First-principles data

formula  space group  case  theory  result  lab value
intermetallic Fe$_{4}$Ni  Fmmm  -  DFT-r2SCAN  E$_{form}$ -0.02 eV/atom  -
intermetallic Fe$_{3}$Co$_{5}$  Cmmm  -  r2SCAN+DMFT at 600 K with a fixed double counting, paramagnetic  charge gap of the paramagnetic DMFT solution 0.0 eV; largest DMFT instantaneous local moment m$_{inst}$ along the spin quantisation axis 2.61 μ_B; largest screened local moment along one axis from paramagnetic DMFT 2.29 μ_B  -
FeAl2O4  Fd-3m  -  DFT-r2SCAN  K$_{0}$ 208 GPa  bulk modulus 210.3 GPa (spinel, 298 K, adiabatic, ultrasonic pulse)
Cu$_{3}$VTe$_{3}$Se  R3m  -  DFT-r2SCAN  E$_{form}$ -0.37 eV/atom  -
intermetallic RbZnBi  P6$_{3}$/mmc  -  MS2  V/N 35.4 Å³/atom  -
Cs2RbAu3As2  R-3m  -  AFQMC on cohesion (against r2SCAN+rVV10)  AFQMC correction to the cohesive energy -0.20 eV/atom  -
rubidium cadmium fluoride Rb$_{2}$CdF$_{4}$  I4/mmm  -  DFT-HSE06  calculated smallest direct gap 7.01 eV  -
Ag6VF12  R-3  (01-12) surface  DFT-r2SCAN  γ$_{surf}$ 0.30 J m⁻²  -